Ba₃O₅Si (I4/mcm), copper substituting for silicon (CuSi), substituted fraction x = 1/4; LDA+U; total spin moment per cell: 2.996 Bohr magnetons; maximum spin magnetic moment on a single atom: 0.889 Bohr magnetons